DFT results

Calculations on the reaction GeH(OH)2-GeH3 + H2O (Ge-Ge cleavage, aqueous, Ge cluster model) (3 further explicit waters, in pure water, direct path with no adduct) with r2SCAN-D4/SMD//B3LYP-D4 (remark: this method missed its lab check; the change with temperature is unreliable; ωB97M-V's barriers for Ge and SiGe are far above those from measured etch rates) yield a base-10 logarithm of the per-bond Eyring rate (s⁻¹) in neat water at 80 °C of -8.2 and a base-10 logarithm of the per-bond Eyring rate (s⁻¹) in neat water at 160 °C of -6.0.
With DLPNO-CCSD(T)/CBS//B3LYP-D4 plus ωB97M-V/SMD solvation, we obtain for the aqueous cleavage of the Si-N bond of Si(NHSiH3)3-NH2 (a cluster model of silicon nitride) by HF (3 further explicit waters, etchant at 1 mol/L, associative path) (remark: this method missed its lab check; the change with temperature is unreliable; ωB97M-V's Si-N barriers are far below those from measured etch rates) a lg(k/s⁻¹) per bond from Eyring theory at 80 °C and c(etchant) = 1 mol/L of 7.9.